Calculated properties

When neutral Se_{S} (site 1 of 2) in TiSn4S2Se8 (#156) (60-atom cell) is calculated with HSEsol+SOC (remark: doubtful: the cells may differ in a second way, such as a distortion that only some of them made, so their differences needn't come from the stated change), the calculated widest gap near the Fermi level is 0.604 eV and the calculated gap between filled and empty levels is 0.604 eV.

We ran DFT-PBEsol on a (010) film of RuIrCo3 (about 7 Å thick (on the ordered crystal's own axes), with Mn for the outermost Co) (remark: doubtful) and found that its mean distance to the nearest neighbour is 2.441 Å, its height between the outermost atoms is 5.596 Å and its distance from a replaced site to the nearest atom of the rest of the film is 2.326 Å.